DFT results

Within r2SCAN, hexagonal Y3RhPd2In3 in P-62m, No. 189 is found to have an indium 5s occupation number per atom of 1.1, an indium 5s band centre (filled states only, Fermi level at zero) of -5.91 eV, an indium 5p occupation number per atom of 2.2 and an indium 5p band centre (filled states only, Fermi level at zero) of -2.46 eV.
C20H20Br2CuN4O4 in P-1 was studied in r2SCAN+rVV10 shifted to the HSE06 gap, where its refractive index in the long-wavelength limit equals 1.75, its electronic part of the relative permittivity (ε_el) equals 3.07, its real refractive index (589 nm) equals 1.79, its birefringence in the long-wavelength limit equals 0.271, its birefringence (λ = 589 nm) equals 0.298 and its Abbe value equals 26.
cubic TiCoRhAl in F-43m, No. 216 was studied in r2SCAN, where its L* value equals 76, its a* coordinate in CIELAB color space equals -2, its CIELAB b* (+ yellow, − blue) equals -3 and its colour coordinate C* (CIELAB) equals 4.
Within r2SCAN, orthorhombic YPdAu2 in Fmmm, No. 69 is found to have a ρλ figure of merit along the worst transport axis of 17.7 ×10⁻¹⁶ Ω m².
Within r2SCAN, the 99Ru Mössbauer resonance in trigonal YbMg2RuH8 in P-3m1, No. 164 is found to have an isomeric shift of ruthenium referred to Ru metal of -0.08 mm/s, an eQV_zz(Ru) of 0.07 mm/s, an EFG V_zz (Ru) of 0.93 ×10²¹ V/m² and an EFG asymmetry parameter η at the Ru site of 0.00.
monoclinic CsScP2Se7 in C2, No. 5 was studied in r2SCAN+rVV10 shifted to the HSE06 gap, where its RI (λ = 589 nm, ⊥ ab plane) equals 2.53, its refractive index at 589 nm for light polarized along b equals 2.69 and its refractive index at 589 nm for light polarized along a equals 2.82.
Within r2SCAN, orthorhombic Y12Ni5Ga in Immm, No. 71 (remark: metallic, and in good metals electrons carry most of the heat) is found to have a K/μ of 2.31, a longitudinal wave speed c_L of 4.14 km/s, a shear sound velocity of 2.17 km/s, a Debye sound velocity v_D of 2.42 km/s, a T_Debye of 249 K and a glass limit of κ_lat of 0.56 W/(m·K).
Within r2SCAN shifted to the HSE06 gap, trigonal KLiNpF6 in P-31c, No. 163 is found to have a photon energy at which the direct absorption coefficient reaches 1 μm⁻¹ of 4.38 eV, a computed optical absorption onset relative to E_g of 0.17 eV, a photon energy at which the direct absorption coefficient reaches 10 μm⁻¹ of 7.97 eV, a 589 nm absorption coefficient due to k-conserving transitions of 0.00 per μm and an ideal PCE at 0.5 μm absorber thickness (direct transitions only) of 0.0 %.
Within r2SCAN, rhombohedral HfPd4Al3 in R-3m, No. 166 is found to have a reflectivity (450 nm) of 43 %, a reflectivity (550 nm) of 56 %, a reflectivity (633 nm) of 52 % and a reflectivity (650 nm) of 52 %.
Within HSE06, triclinic C16H19CrS2 in P-1, No. 2 is found to have a computed E_g (direct) of 3.21 eV.
Within r2SCAN, hexagonal MgCu2Ga in P63/mmc, No. 194 is found to have an unscreened plasma energy of the conduction electrons of 7.22 eV, a smallest eigenvalue of the unscreened plasma frequency tensor of 5.59 eV, a lowest plasmon energy of 13.94 eV, a plasmonic figure of merit −ε′/ε″ at 633 nm of 0.13, a percentage of solar radiation absorbed by an opaque slab of 30 % and a luminous transmittance of a 10 nm thick film of 19 %.
Within r2SCAN, orthorhombic CaYb2O4 in Pnma, No. 62 is found to have a formation energy relative to the convex hull of 40 meV atom⁻¹, an atomisation energy per atom of 5.86 eV/atom, a ρ of 8.08 g/cm3 and a formation energy E_f calculated with spin–orbit coupling (SOC) of -3.393 eV/atom. Measurements on it find a density of 7.97 g/cm³ (CaFe2O4 type, X-ray density, X-ray diffraction).